Formula  Space group  Functional  Result
Bi4Sb2S9  C2/c  r²SCAN+rVV10  nearest-neighbour bond length d(Sb–S) 2.51 Å; nearest-neighbour bond length d(Bi–S) 2.62 Å
RbAsF4  P21  DFT-r2SCAN  nearest-neighbour bond length d(As–F) 1.76 Å; nearest-neighbour bond length d(Rb–F) 2.88 Å
LaAg2GaGe  P4/nmm  DFT-r2SCAN  nearest-neighbour bond length d(Ag–Ge) 2.53 Å; nearest-neighbour bond length d(Ag–Ga) 2.61 Å; nearest-neighbour bond length d(La–Ge) 3.30 Å
SrBi3Ru4O14  C2  DFT-r2SCAN  nearest-neighbour bond length d(Ru–O) 1.96 Å; nearest-neighbour bond length d(Bi–O) 2.22 Å; nearest-neighbour bond length d(Sr–O) 2.33 Å
C8H8Cl4N4Zn  Cmcm  r²SCAN+rVV10  nearest-neighbour bond length d(N–H) 1.02 Å; nearest-neighbour bond length d(C–H) 1.08 Å; nearest-neighbour bond length d(C–N) 1.33 Å; nearest-neighbour bond length d(Zn–Cl) 2.25 Å
Fe3CoSi4  R3  DFT-r2SCAN  nearest-neighbour bond length d(Co–Si) 2.26 Å; nearest-neighbour bond length d(Fe–Si) 2.27 Å
CsTlTcBr6  C2  r²SCAN+rVV10  nearest-neighbour bond length d(Tc–Br) 2.52 Å; nearest-neighbour bond length d(Tl–Br) 3.19 Å; nearest-neighbour bond length d(Cs–Br) 3.51 Å
HfRhP  Pnma  DFT-r2SCAN  nearest-neighbour bond length d(Rh–P) 2.42 Å; nearest-neighbour bond length d(Hf–P) 2.67 Å
Cs3AgCd2F9  P-3m1  DFT-r2SCAN  nearest-neighbour bond length d(Cd–F) 2.23 Å; nearest-neighbour bond length d(Ag–F) 2.24 Å; nearest-neighbour bond length d(Cs–F) 3.13 Å
Mg2PdAl6  P-3m1  DFT-r2SCAN  nearest-neighbour bond length d(Pd–Al) 2.59 Å; nearest-neighbour bond length d(Mg–Al) 3.04 Å
Sr4ZnIn3  P4/mmm  DFT-r2SCAN  nearest-neighbour bond length d(Sr–Zn) 3.41 Å; nearest-neighbour bond length d(Sr–In) 3.49 Å
Rb2Sn2Te3  C2/c  r²SCAN+rVV10  nearest-neighbour bond length d(Sn–Te) 2.87 Å; nearest-neighbour bond length d(Rb–Te) 3.68 Å
Ba2GdPaO6  C2/m  DFT-r2SCAN  nearest-neighbour bond length d(Pa–O) 2.18 Å; nearest-neighbour bond length d(Gd–O) 2.30 Å; nearest-neighbour bond length d(Ba–O) 2.67 Å
BaPd2As  I41/amd  r²SCAN+rVV10  nearest-neighbour bond length d(Pd–As) 2.41 Å; nearest-neighbour bond length d(Ba–Pd) 3.52 Å
SrIn2Al2  I4/mmm  DFT-r2SCAN  dNN(Al–Al) 2.56 Å; nearest-neighbour bond length d(In–Al) 2.84 Å; nearest-neighbour bond length d(Sr–Al) 3.58 Å
CsFeCr2O8  P-3  r²SCAN+U  nearest-neighbour bond length d(Cr–O) 1.60 Å; nearest-neighbour bond length d(Fe–O) 1.99 Å; nearest-neighbour bond length d(Cs–O) 3.17 Å
Li4FeHfO6  C2  r²SCAN+U  nearest-neighbour bond length d(Fe–O) 1.85 Å; nearest-neighbour bond length d(Li–O) 2.03 Å; nearest-neighbour bond length d(Hf–O) 2.04 Å
Ba5MgAg2  I4/mcm  DFT-r2SCAN  dNN(Ag–Ag) 3.02 Å; nearest-neighbour bond length d(Ba–Ag) 3.53 Å; nearest-neighbour bond length d(Ba–Mg) 3.90 Å
KCu(CO3)2  R-3  DFT-r2SCAN  nearest-neighbour bond length d(C–O) 1.28 Å; nearest-neighbour bond length d(Cu–O) 1.99 Å; nearest-neighbour bond length d(K–O) 2.69 Å
Ti6Nb5Pt  Immm  DFT-r2SCAN  nearest-neighbour bond length d(Ti–Pt) 2.73 Å; nearest-neighbour bond length d(Ti–Nb) 2.76 Å
Y3MgRhIr2Sn2  Amm2  DFT-r2SCAN  nearest-neighbour bond length d(Rh–Sn) 2.71 Å; nearest-neighbour bond length d(Mg–Rh) 2.77 Å; nearest-neighbour bond length d(Mg–Ir) 2.80 Å; nearest-neighbour bond length d(Y–Rh) 2.93 Å; nearest-neighbour bond length d(Y–Ir) 2.95 Å
Fe5Zn4  I4/mmm  DFT-r2SCAN  nearest-neighbour bond length d(Fe–Zn) 2.57 Å
Sc2GeAt2  R-3m  r²SCAN+rVV10  nearest-neighbour bond length d(Sc–Ge) 2.74 Å; nearest-neighbour bond length d(Sc–At) 3.08 Å
Rb2LiLa(BO3)2  P21/c  DFT-r2SCAN  nearest-neighbour bond length d(B–O) 1.37 Å; nearest-neighbour bond length d(Li–O) 1.84 Å; nearest-neighbour bond length d(La–O) 2.44 Å; nearest-neighbour bond length d(Rb–O) 2.84 Å